DFT results

Crystal, Symmetry, Case, Method, Remark, CBM depth below vacuum [eV]
GaIn2BiS6, P21/m, "(20-1)-oriented surface, S-terminated, with BiS beneath, from the bulk band edges", r2SCAN+rVV10, -, 4.08
GeVO4, Cmmm, "(110)-oriented surface, O-terminated, with Ge beneath, from the bulk band edges", r2SCAN+U, -, 6.38
Mg2SnGeP4, I-4, "(001) surface, ending in half a plane of P over MgGe, from the bulk band edges", HSE, -, 3.71
half-Heusler BiNiTm, -, "(111)-oriented surface, Tm-terminated, with Ni beneath, from the bulk band edges", r²SCAN, 4f levels left out, 2.90
GaTlTe2, I4/mcm, "(100)-oriented surface, Te-terminated, with TlGa beneath, from the bulk band edges", HSE, -, 4.57
K3SbSe3, P213, "(100)-oriented surface, Se-terminated, with 2 K beneath, from the bulk band edges", HSE, -, 1.57
Bi2Mg2Ba, I4/mmm, "(101)-oriented surface, Bi-terminated, with Mg beneath, from the bulk band edges", HSE, -, 3.80
NdSBr, P21/c, "(010)-oriented surface, S-terminated, with Br beneath, from the bulk band edges", HSE, 4f levels left out, 3.74
Y5Gd11O24, C2, "(110)-oriented surface, YO3-terminated, with 2 Gd beneath, from the bulk band edges", r²SCAN, -, 0.70
B2AsP, P-4m2, "(110)-oriented surface, terminated by a half-occupied layer of B, with AsP beneath, from the bulk band edges", r²SCAN, -, 3.54
Mn2FeWO6, P1, "(001) surface, ending in Mn over 3 O, from the bulk band edges", HSE, -, 4.01
CrBaP2O7, P-1, "(010)-oriented surface, terminated by 2 O, with Cr beneath, from the bulk band edges", HSE, -, 1.01